First-principles data

## clean rhodium (111) surface, ordered monolayer of the thiol C7H8S (R-SH → RS* + ½ H2, R = benzyl), 4.02 molecules/nm², 2 per cell
rev-vdW-DF2 results
remark: this kind of calculation missed its lab check; such tilts were far too large
average tail tilt angle from the surface normal: 42 °

## In-Ga-Zn oxide (amorphous, 3:1:1 metal atomic ratio), In atom (bonded to 6 O; to 5 O without the defect; 3.77 Å from the defect) at an O vacancy holding one H (charge -1; as H on metal; the missing O was bonded to 2 In and 2 Zn; nearest metals Zn at 1.7 Å, In at 2.2 Å, Zn at 2.3 Å, In at 2.6 Å and Zn at 3.7 Å)
LAK on r²SCAN geometries results
remark: such values missed their lab check, which had only other elements; a learned potential made the glass; it may ionize in a larger cell; metals trap two of the electrons, and in HSE06 such forms are almost never as stable as charge +1
QCC C_Q for In-115: 243 MHz

## reaction 2 Ni(iPr-amd)2(g) + 6 Al(CH3)2Cl(g) → Ni2Al3(s) + 3 Al(CH3)Cl2(g) + 2 HiPr-amd(g) + 2 CH3CHCH2(g) + 2 CH3CCH(g) + 2 CH3CN(g) + 7/2 C2H2(g) + 2 HCN(g) + 12 H2(g), HiPr-amd: N,N'-diisopropylacetamidine, iPr-amd: N,N'-diisopropylacetamidinate
optB88-vdW//rev-vdW-DF2 results
remark: this method missed its lab check, putting depositions too far uphill
reaction energy (electronic): 19.21 eV
thermodynamic driving force as ΔG of reaction at 200 °C, each gas at 1 bar: 2.91 eV
thermodynamic driving force as ΔG of reaction at 300 °C, each gas at 1 bar: 0.15 eV
thermodynamic driving force as ΔG of reaction at 400 °C, each gas at 1 bar: -2.64 eV

## polar orthorhombic (Pca21) Hf0.5Zr0.5O2 with Eu on 12.5% of the cation sites and compensating vacancies on 3.12% of the O sites, stress-free, one quasi-random Hf14Zr14Eu4O62 cell, uniform polarization reversal with oxygen crossing the cation planes, through Pbcm
HSE06 on r²SCAN+rVV10 geometries results
remark: not checked against measurements
ferroelectric switching barrier: 188.3 meV per formula unit

## molybdenum silicide MoSi2 (I4/mmm), unsupported 2.94-nm-thick nanosheet with (110) faces, made, thickness: 13 atomic layers, top-side adsorbate: ordered N at 5.6 atoms/nm², temperature: 300 K, transport direction: [1-10]
DFT-r2SCAN results
remark: not checked against measurements
G_ball/W (ΔEF = -0.2 eV): 5.02 G₀/nm
G_ball/W (ΔEF = -0.1 eV): 4.20 G₀/nm
G_ball/W (ΔEF = +0.1 eV): 7.87 G₀/nm
G_ball/W (ΔEF = +0.2 eV): 7.93 G₀/nm

## wurtzite GaN, As–Li complex (As_N–Li_Ga), charge +1, spin 1/2, about C1 symmetry, nucleus: Ga with 4 N at 1.93 to 1.97 Å and 1 Li at 2.58 Å, 4.12 Å from the atom with the most spin
DFT-HSE06 results
remark: a lower, rearranged state exists; the isotropic part lacks core polarization
gallium-69 contact hyperfine constant: -23.6 MHz
anisotropic part (A∥ − a_iso)/2 of the ⁶⁹Ga hyperfine interaction: 1.85 MHz

## H-covered buckled-dimer Si0.5Ge0.5(100)-p(2×2) (13.1 H per nm², starting from the bare surface), removal of one surface atom as GeH2(g), 1.23 nm^2 surface supercell
HSE06//r²SCAN+rVV10 results
remark: not checked against measurements; a rebuilt layer, which a real surface needn't reach; an upper bound; one random arrangement of the alloy
removal energy at the easiest site found, with any ligands taken from the surface: 2.79 eV

## gas-phase dissociation AsMe2(NEtMe)⁺ → AsMe(NEtMe)⁺ + CH3
ωB97M-V//ωB97X-D3(BJ) results
remark: not checked against measurements
ΔE_diss(0 K): 1.63 eV